Computed values

| Compound | Space group | Case | Method | Remark | Result |
|---|---|---|---|---|---|
| Zr5O2N | C2/c | interstitial Br | r2SCAN | with the framework broken | binding energy of a single interstitial Br atom -2.08 eV |
| HfTi2N2 | Immm | interstitial Br | r2SCAN | - | binding energy of a single interstitial Br atom -1.84 eV; lattice volume expansion due to a single bromine interstitial 15.1 Å³; change in the cell's net magnetic moment due to a single bromine interstitial 0.00 Bohr magnetons |
| GaSi3C3N | No. 6 | Br_i | r2SCAN | with the framework broken | binding energy of a single interstitial Br atom -10.47 eV |
| Ca2Pd9As3 | No. 15 | Br_i | r2SCAN | - | binding energy of a single interstitial Br atom -1.12 eV; lattice volume expansion due to a single bromine interstitial 39.7 Å³; change in the cell's net magnetic moment due to a single bromine interstitial 0.00 Bohr magnetons |
| ScHf3N4 | Pm-3m | interstitial Br | r2SCAN | with one N atom pushed out of its site, with the framework broken | binding energy of a single interstitial Br atom -9.65 eV |
| gamma-pentaniobium trisilicide | - | Br_i | r2SCAN | - | binding energy of a single interstitial Br atom -1.20 eV; lattice volume expansion due to a single bromine interstitial 15.8 Å³; change in the cell's net magnetic moment due to a single bromine interstitial 0.00 Bohr magnetons |
| IrB (iridium monoboride) | No. 187 | Br_i | r2SCAN | for that concentration alone, with the framework broken | binding energy of a single interstitial Br atom -4.71 eV |
| TaW3 | No. 225 | Br_i | r2SCAN | sensitive to the k-mesh | binding energy of a single interstitial Br atom -9.87 eV |
| Mg2ZnTe3 | Cc | interstitial Br | r²SCAN+rVV10 | - | binding energy of a single interstitial Br atom -0.93 eV; lattice volume expansion due to a single bromine interstitial 28.0 Å³; change in the cell's net magnetic moment due to a single bromine interstitial 1 Bohr magnetons |
| Ta6V7 | No. 166 | Br_i | r2SCAN | - | binding energy of a single interstitial Br atom -3.66 eV; lattice volume expansion due to a single bromine interstitial 23.4 Å³; change in the cell's net magnetic moment due to a single bromine interstitial 0.00 Bohr magnetons |
| Hf6C5 | No. 12 | Br_i | r2SCAN | - | binding energy of a single interstitial Br atom -1.10 eV; lattice volume expansion due to a single bromine interstitial 15.7 Å³; change in the cell's net magnetic moment due to a single bromine interstitial 0.00 Bohr magnetons |
| khatyrkite (copper dialuminide) | - | Br_i | r2SCAN | - | binding energy of a single interstitial Br atom -2.37 eV; lattice volume expansion due to a single bromine interstitial 35.0 Å³; change in the cell's net magnetic moment due to a single bromine interstitial 0.00 Bohr magnetons |